First-principles data

orthorhombic La2ZnO4 (space group No. 62) | r²SCAN | square root of the a-axis mean-square displacement of O at 298 K 0.089 Å | b-axis RMS displacement of O at 298 K 0.095 Å | O c-axis RMS displacement at 298 K 0.101 Å
β-cobalt sulfate | r2SCAN+U | square root of the a-axis mean-square displacement of O at 298 K 0.095 Å | b-axis RMS displacement of O at 298 K 0.092 Å | O c-axis RMS displacement at 298 K 0.096 Å
Sr2Bi2Se5 (space group P-3m1) | r2SCAN+rVV10 | Sr c-axis RMS displacement at 298 K 0.103 Å | rms thermal displacement of Sr atoms normal to the c axis at 298 K 0.093 Å | Bi c-axis RMS displacement at 298 K 0.123 Å | rms thermal displacement of Bi atoms normal to the c axis at 298 K 0.111 Å | Se c-axis RMS displacement at 298 K 0.107 Å | rms thermal displacement of Se atoms normal to the c axis at 298 K 0.099 Å
monoclinic K3VO3S (space group No. 11) | r²SCAN | square root of the a-axis mean-square displacement of O at 298 K 0.159 Å | b-axis RMS displacement of O at 298 K 0.143 Å | O c-axis RMS displacement at 298 K 0.157 Å | square root of the a-axis mean-square displacement of S at 298 K 0.133 Å | b-axis RMS displacement of S at 298 K 0.159 Å | S c-axis RMS displacement at 298 K 0.117 Å
AgIn5Te8 (space group P-42m) | r2SCAN+rVV10 | Ag c-axis RMS displacement at 298 K 0.184 Å | rms thermal displacement of Ag atoms normal to the c axis at 298 K 0.180 Å | In c-axis RMS displacement at 298 K 0.136 Å | rms thermal displacement of In atoms normal to the c axis at 298 K 0.132 Å | Te c-axis RMS displacement at 298 K 0.127 Å | rms thermal displacement of Te atoms normal to the c axis at 298 K 0.133 Å
tetragonal KNaO (space group No. 129) | r²SCAN | K c-axis RMS displacement at 298 K 0.127 Å | rms thermal displacement of K atoms normal to the c axis at 298 K 0.170 Å | Na c-axis RMS displacement at 298 K 0.127 Å | rms thermal displacement of Na atoms normal to the c axis at 298 K 0.108 Å | O c-axis RMS displacement at 298 K 0.110 Å | rms thermal displacement of O atoms normal to the c axis at 298 K 0.113 Å
sarcopside-type Co3(PO4)2 (space group P21/c) | r2SCAN+U | square root of the a-axis mean-square displacement of O at 298 K 0.090 Å | b-axis RMS displacement of O at 298 K 0.080 Å | O c-axis RMS displacement at 298 K 0.087 Å
tetragonal SnGeO4 (space group No. 109) | r²SCAN | Sn c-axis RMS displacement at 298 K 0.046 Å | rms thermal displacement of Sn atoms normal to the c axis at 298 K 0.057 Å | Ge c-axis RMS displacement at 298 K 0.047 Å | rms thermal displacement of Ge atoms normal to the c axis at 298 K 0.062 Å | O c-axis RMS displacement at 298 K 0.059 Å | rms thermal displacement of O atoms normal to the c axis at 298 K 0.074 Å
Na2BaCuV2O8 (space group C2/c) | r²SCAN | square root of the a-axis mean-square displacement of Cu at 298 K 0.089 Å | b-axis RMS displacement of Cu at 298 K 0.102 Å | Cu c-axis RMS displacement at 298 K 0.085 Å | square root of the a-axis mean-square displacement of V at 298 K 0.079 Å | b-axis RMS displacement of V at 298 K 0.084 Å | V c-axis RMS displacement at 298 K 0.078 Å
monoclinic Sr3Y2UP6 (space group No. 12) | r2SCAN+rVV10 | square root of the a-axis mean-square displacement of Sr at 298 K 0.088 Å | b-axis RMS displacement of Sr at 298 K 0.087 Å | Sr c-axis RMS displacement at 298 K 0.085 Å | square root of the a-axis mean-square displacement of Y at 298 K 0.076 Å | b-axis RMS displacement of Y at 298 K 0.076 Å | Y c-axis RMS displacement at 298 K 0.080 Å
NaMnP (space group P4/nmm) | r²SCAN | Na c-axis RMS displacement at 298 K 0.115 Å | rms thermal displacement of Na atoms normal to the c axis at 298 K 0.135 Å | Mn c-axis RMS displacement at 298 K 0.097 Å | rms thermal displacement of Mn atoms normal to the c axis at 298 K 0.083 Å | P c-axis RMS displacement at 298 K 0.092 Å | rms thermal displacement of P atoms normal to the c axis at 298 K 0.088 Å
trigonal Ga4Al2O9 (space group No. 165) | r²SCAN | Ga c-axis RMS displacement at 298 K 0.060 Å | rms thermal displacement of Ga atoms normal to the c axis at 298 K 0.056 Å | Al c-axis RMS displacement at 298 K 0.059 Å | rms thermal displacement of Al atoms normal to the c axis at 298 K 0.057 Å | O c-axis RMS displacement at 298 K 0.065 Å | rms thermal displacement of O atoms normal to the c axis at 298 K 0.060 Å
monoclinic RbMnF4·H2O (space group No. 15) | r2SCAN+U | square root of the a-axis mean-square displacement of F at 298 K 0.141 Å | b-axis RMS displacement of F at 298 K 0.160 Å | F c-axis RMS displacement at 298 K 0.171 Å
tetragonal Ag2InBSe4 (space group No. 82) | r²SCAN | Se c-axis RMS displacement at 298 K 0.138 Å | rms thermal displacement of Se atoms normal to the c axis at 298 K 0.118 Å
orthorhombic TiTa2C3 (space group No. 71) | r²SCAN | square root of the a-axis mean-square displacement of C at 298 K 0.056 Å | b-axis RMS displacement of C at 298 K 0.056 Å | C c-axis RMS displacement at 298 K 0.056 Å
monoclinic BaAl2Si2O8 (barium aluminosilicate) (space group No. 14) | r²SCAN | square root of the a-axis mean-square displacement of Ba at 298 K 0.087 Å | b-axis RMS displacement of Ba at 298 K 0.088 Å | Ba c-axis RMS displacement at 298 K 0.103 Å | square root of the a-axis mean-square displacement of Al at 298 K 0.075 Å | b-axis RMS displacement of Al at 298 K 0.072 Å | Al c-axis RMS displacement at 298 K 0.077 Å
Ca3Al3TaSi2O14 (space group P321) | r²SCAN | Ca c-axis RMS displacement at 298 K 0.085 Å | rms thermal displacement of Ca atoms normal to the c axis at 298 K 0.103 Å | Al c-axis RMS displacement at 298 K 0.069 Å | rms thermal displacement of Al atoms normal to the c axis at 298 K 0.076 Å | Ta c-axis RMS displacement at 298 K 0.059 Å | rms thermal displacement of Ta atoms normal to the c axis at 298 K 0.069 Å
AgIn3P2Te2 (space group P-4m2) | r2SCAN+rVV10 | Ag c-axis RMS displacement at 298 K 0.184 Å | rms thermal displacement of Ag atoms normal to the c axis at 298 K 0.209 Å | In c-axis RMS displacement at 298 K 0.118 Å | rms thermal displacement of In atoms normal to the c axis at 298 K 0.113 Å | P c-axis RMS displacement at 298 K 0.110 Å | rms thermal displacement of P atoms normal to the c axis at 298 K 0.101 Å
rhombohedral RbScS2 (space group No. 166) | r²SCAN | Rb c-axis RMS displacement at 298 K 0.109 Å | rms thermal displacement of Rb atoms normal to the c axis at 298 K 0.124 Å | Sc c-axis RMS displacement at 298 K 0.091 Å | rms thermal displacement of Sc atoms normal to the c axis at 298 K 0.087 Å | S c-axis RMS displacement at 298 K 0.089 Å | rms thermal displacement of S atoms normal to the c axis at 298 K 0.089 Å
orthorhombic TbPS (space group No. 62) | r²SCAN | square root of the a-axis mean-square displacement of S at 298 K 0.073 Å | b-axis RMS displacement of S at 298 K 0.071 Å | S c-axis RMS displacement at 298 K 0.079 Å
orthorhombic Rb3PO4 (rubidium phosphate) (space group No. 62) | r²SCAN | square root of the a-axis mean-square displacement of Rb at 298 K 0.133 Å | b-axis RMS displacement of Rb at 298 K 0.133 Å | Rb c-axis RMS displacement at 298 K 0.138 Å | square root of the a-axis mean-square displacement of P at 298 K 0.100 Å | b-axis RMS displacement of P at 298 K 0.097 Å | P c-axis RMS displacement at 298 K 0.100 Å
monoclinic ZnC4O4·2H2O (space group No. 15) | r²SCAN | square root of the a-axis mean-square displacement of Zn at 298 K 0.125 Å | b-axis RMS displacement of Zn at 298 K 0.143 Å | Zn c-axis RMS displacement at 298 K 0.111 Å | square root of the a-axis mean-square displacement of H at 298 K 0.181 Å | b-axis RMS displacement of H at 298 K 0.216 Å | H c-axis RMS displacement at 298 K 0.181 Å
rhombohedral Zr3ON (space group No. 148) | r²SCAN | Zr c-axis RMS displacement at 298 K 0.057 Å | rms thermal displacement of Zr atoms normal to the c axis at 298 K 0.056 Å | O c-axis RMS displacement at 298 K 0.065 Å | rms thermal displacement of O atoms normal to the c axis at 298 K 0.072 Å | N c-axis RMS displacement at 298 K 0.064 Å | rms thermal displacement of N atoms normal to the c axis at 298 K 0.064 Å
Dy3BeCrS7 (space group P63) | r²SCAN | S c-axis RMS displacement at 298 K 0.082 Å | rms thermal displacement of S atoms normal to the c axis at 298 K 0.087 Å
MgIn2N2 (space group R-3m) | r²SCAN | Mg c-axis RMS displacement at 298 K 0.079 Å | rms thermal displacement of Mg atoms normal to the c axis at 298 K 0.092 Å | In c-axis RMS displacement at 298 K 0.068 Å | rms thermal displacement of In atoms normal to the c axis at 298 K 0.071 Å | N c-axis RMS displacement at 298 K 0.078 Å | rms thermal displacement of N atoms normal to the c axis at 298 K 0.074 Å
tetragonal HfVGe (space group No. 129) | r²SCAN | Hf c-axis RMS displacement at 298 K 0.059 Å | rms thermal displacement of Hf atoms normal to the c axis at 298 K 0.060 Å | V c-axis RMS displacement at 298 K 0.056 Å | rms thermal displacement of V atoms normal to the c axis at 298 K 0.070 Å | Ge c-axis RMS displacement at 298 K 0.063 Å | rms thermal displacement of Ge atoms normal to the c axis at 298 K 0.063 Å
rhombohedral Sr4TeS3 (space group No. 166) | r2SCAN+rVV10 | Sr c-axis RMS displacement at 298 K 0.094 Å | rms thermal displacement of Sr atoms normal to the c axis at 298 K 0.093 Å | Te c-axis RMS displacement at 298 K 0.091 Å | rms thermal displacement of Te atoms normal to the c axis at 298 K 0.096 Å | S c-axis RMS displacement at 298 K 0.095 Å | rms thermal displacement of S atoms normal to the c axis at 298 K 0.094 Å
CaLa2F8 (space group C2/m) | r²SCAN | square root of the a-axis mean-square displacement of F at 298 K 0.117 Å | b-axis RMS displacement of F at 298 K 0.099 Å | F c-axis RMS displacement at 298 K 0.112 Å
tetragonal Hg2GeSe4 (space group No. 82) | r2SCAN+rVV10 | Hg c-axis RMS displacement at 298 K 0.171 Å | rms thermal displacement of Hg atoms normal to the c axis at 298 K 0.150 Å | Ge c-axis RMS displacement at 298 K 0.110 Å | rms thermal displacement of Ge atoms normal to the c axis at 298 K 0.104 Å | Se c-axis RMS displacement at 298 K 0.121 Å | rms thermal displacement of Se atoms normal to the c axis at 298 K 0.116 Å
trigonal Bi4MgTe7 (space group No. 164) | r2SCAN+rVV10 | Bi c-axis RMS displacement at 298 K 0.131 Å | rms thermal displacement of Bi atoms normal to the c axis at 298 K 0.111 Å | Mg c-axis RMS displacement at 298 K 0.134 Å | rms thermal displacement of Mg atoms normal to the c axis at 298 K 0.122 Å | Te c-axis RMS displacement at 298 K 0.116 Å | rms thermal displacement of Te atoms normal to the c axis at 298 K 0.104 Å
orthorhombic Mn3As (space group No. 63) | r²SCAN | square root of the a-axis mean-square displacement of Mn at 298 K 0.101 Å | b-axis RMS displacement of Mn at 298 K 0.084 Å | Mn c-axis RMS displacement at 298 K 0.097 Å | square root of the a-axis mean-square displacement of As at 298 K 0.087 Å | b-axis RMS displacement of As at 298 K 0.073 Å | As c-axis RMS displacement at 298 K 0.084 Å
monoclinic FeTaTe3 (space group No. 11) | r2SCAN+rVV10 | square root of the a-axis mean-square displacement of Fe at 298 K 0.109 Å | b-axis RMS displacement of Fe at 298 K 0.101 Å | Fe c-axis RMS displacement at 298 K 0.093 Å | square root of the a-axis mean-square displacement of Ta at 298 K 0.097 Å | b-axis RMS displacement of Ta at 298 K 0.089 Å | Ta c-axis RMS displacement at 298 K 0.081 Å